{"compound": "Tb5ZnS4", "space_group": "I4/m", "method": "DFT (r2SCAN)", "remark": "4f moments left out", "net magnetization [μB per atom]": 0.00}
{"compound": "LaNi4Cu", "space_group": "P-6m2", "method": "DFT (r2SCAN)", "net magnetization [μB per atom]": 0.17}
{"compound": "Be8Cd8Sn16AsP31", "space_group": "P1", "method": "r2SCANh", "net magnetization [μB per atom]": 0.00}
{"compound": "β-In2Se3", "space_group": "R-3m", "method": "rev-vdW-DF2", "net magnetization [μB per atom]": 0.00}
{"compound": "Pr2PtZn", "space_group": "P21/m", "method": "DFT (r2SCAN)", "remark": "4f moments left out", "net magnetization [μB per atom]": 0.00}
{"compound": "ZrCoGa", "space_group": "Imma", "method": "DFT (r2SCAN)", "net magnetization [μB per atom]": 0.00}
{"compound": "NaLaSn", "space_group": "P63/mmc", "method": "DFT (r2SCAN)", "net magnetization [μB per atom]": 0.00}
{"compound": "Sr4BiV6WO22", "space_group": "P1", "method": "DFT (r2SCAN)", "remark": "the magnetic order is undecided", "net magnetization [μB per atom]": 0.09}
{"compound": "WNi2", "space_group": "Immm", "method": "DFT (LDA)", "net magnetization [μB per atom]": 0.00}
{"compound": "Zr3Zn3C", "space_group": "Fd-3m", "method": "DFT (r2SCAN)", "net magnetization [μB per atom]": 0.00}
{"compound": "CuHgInTe3", "space_group": "C2221", "method": "DFT (r2SCAN)", "net magnetization [μB per atom]": 0.00}
{"compound": "HfZrP", "space_group": "Pnma", "method": "DFT (r2SCAN)", "net magnetization [μB per atom]": 0.00}
{"compound": "LaTa2Sb(PO4)4(SO4)2", "space_group": "P1", "method": "hybrid DFT (HSE06)", "net magnetization [μB per atom]": 0.00}
{"compound": "Zr9VO20", "space_group": "P1", "method": "r2SCAN+U", "remark": "the magnetic order is undecided", "net magnetization [μB per atom]": 0.03}
{"compound": "gallium monoxide", "space_group": "Imm2", "method": "hybrid DFT (HSE06)", "net magnetization [μB per atom]": 0.00}
{"compound": "Pr3NbO7", "space_group": "Cmcm", "method": "DFT (r2SCAN)", "remark": "4f moments left out", "net magnetization [μB per atom]": 0.00}
{"compound": "Cr5Se8", "space_group": "C2/m", "method": "r2SCAN+rVV10", "net magnetization [μB per atom]": 1.08}
{"compound": "Ga2Sn2O7", "space_group": "C2/c", "method": "hybrid DFT (HSE06)", "net magnetization [μB per atom]": 0.00}
{"compound": "Ca2RuZn3", "space_group": "R-3m", "method": "DFT (r2SCAN)", "net magnetization [μB per atom]": 0.00}
{"compound": "RhSi15C16", "space_group": "Cm", "method": "DFT (r2SCAN)", "net magnetization [μB per atom]": 0.00}
{"compound": "Y4TeSe3", "space_group": "P63/mmc", "method": "DFT (r2SCAN)", "net magnetization [μB per atom]": 0.00}
{"compound": "Co2Si(P2O7)2", "space_group": "C2/c", "method": "r2SCAN+U", "net magnetization [μB per atom]": 0.00}
{"compound": "TaNb2C2", "space_group": "R-3m", "method": "DFT (r2SCAN)", "net magnetization [μB per atom]": 0.00}
{"compound": "gamma2-Mn5Al8", "space_group": "R3m", "method": "DFT (r2SCAN)", "net magnetization [μB per atom]": 0.00}